First-principles data

Q: What does DFT-r2SCAN give for Mg3(AsO4)2 in P21/c?
A: The static εr is 6.

Task: estimate the DFT-r2SCAN result for Ba2MgUO6 in Fm-3m (remark: has imaginary modes).
Answer: static εr 18

Q: What does DFT-r2SCAN give for Cd4Be3Si3O12Te in P-43n, No. 218?
A: The static εr is 8.

Q: What does DFT-r2SCAN give for Hf2(PO4)2(SO4) in Cc, No. 9?
A: The static εr is 7.

Task: estimate the r2SCAN and r2SCAN+rVV10 result for CsMgPO4·6H2O in P63mc (remark: has imaginary modes).
Answer: static εr 7

Q: What does DFT-r2SCAN give for CuMg2GaSe4 in I-42m, No. 121?
A: The static εr is 9.

Task: estimate the DFT-r2SCAN result for Li3AuS2 in Ibam, No. 72.
Answer: static εr 9

Q: What does DFT-r2SCAN give for CdZn3O4 in P3m1, No. 156?
A: The static εr is 10.

Q: What does r2SCAN+U and HSE06 give for RbCr(C2O4)2·2H2O in C2/m, No. 12?
A: The static εr is 4.

Task: estimate the DFT-r2SCAN result for SrB2C2 in I4/mcm, No. 140.
Answer: static εr 18

Q: What does r2SCAN+U and HSE06 give for Ag3CoF6 in P2_1/c, No. 14?
A: The static εr is 9.

Task: estimate the DFT-r2SCAN result for Cu3Ga3SiSe8 in P-4, No. 81.
Answer: static εr 11

Task: estimate the r2SCAN and HSE06 result for Gd3ScO6 in Cmc2_1, No. 36.
Answer: static εr 17

Task: estimate the PBEsol+U result for Ca2HfRuO6 in P2_1/c, No. 14.
Answer: static εr 22

Q: What does r2SCAN and r2SCAN+rVV10 give for Ba5OS4 in I4?
A: The static εr is 20.

Q: What does DFT-r2SCAN give for parafransoletite (Ca3Be2(HPO4)2(PO4)2·4H2O)?
A: The static εr is 7.

Q: What does DFT-r2SCAN give for YSbO4 in C2/c, No. 15?
A: The static εr is 14.

Q: What does DFT-r2SCAN give for Cd2P3I in C2/c?
A: The static εr is 17.

Q: What does r2SCAN+U and HSE06 give for Ni3Mo2O8(TeO3) in C2/m, No. 12?
A: The static εr is 9.

Q: What does r2SCAN and r2SCAN+rVV10 give for SrCaSb in I4/mmm, No. 139?
A: The static εr is 19.

Task: estimate the DFT-r2SCAN result for chalcopyrite BeGeN2.
Answer: static εr 9

Task: estimate the PBEsol+U result for Ba2Cu3F12 in P-1, No. 2.
Answer: static εr 10

Task: estimate the DFT-r2SCAN result for NaMg4(AsO4)3 in I-42d.
Answer: static εr 8

Q: What does r2SCAN and HSE06 give for Nd2Tc2O7 in Fd-3m, No. 227?
A: The static εr is 21.

Q: What does r2SCAN and r2SCAN+rVV10 give for K2GeAs2 in Ibam, No. 72?
A: The static εr is 10.

Q: What does DFT-r2SCAN give for La2SF4 in R-3m, No. 166?
A: The static εr is 16.

Task: estimate the r2SCAN and r2SCAN+rVV10 result for SrCa2SnSe4 in P2/m, No. 10.
Answer: static εr 27

Experiment gives CaSiO3 (wollastonite, P-1) a static permittivity of 6.2.
Task: estimate the DFT-r2SCAN result for parawollastonite (monocalcium silicate).
Answer: static εr 7

Q: What does r2SCAN and HSE06 give for GdNiBi in F-43m, No. 216?
A: The static εr is 21.

Q: What does r2SCAN and r2SCAN+rVV10 give for Zn2In2S5 in R3m?
A: The static εr is 12.

Q: What does r2SCAN+U and HSE06 give for CuCr2O6 in P-1, No. 2?
A: The static εr is 10.

Task: estimate the DFT-r2SCAN result for Ca2ZnWO6 in C2/m, No. 12.
Answer: static εr 47